First-principles data

GGA-PBEsol gives ScInN2 in R-3m (-2.4% biaxial strain in the (10-10) plane) a lattice parameter a of 3.266 Å, a unit-cell parameter c of 15.18 Å, a ρ of 6.803 g cm⁻³, a mean NN distance of 2.219 Å, a shortest bond length from N to its first coordination sphere of 2.200 Å and a longest N bond length in the first coordination shell of 2.336 Å.

GGA-PBEsol predicts that rock-salt strontium monoselenide has a lattice parameter a of 6.190 Å, a ρ of 4.665 g cm⁻³, a mean NN distance of 3.095 Å, a shortest bond length from Se to its first coordination sphere of 3.095 Å and a longest Se bond length in the first coordination shell of 3.095 Å. As measured, it has a = 6.23 Å (cF8) and a density of 4.54 g/cm³.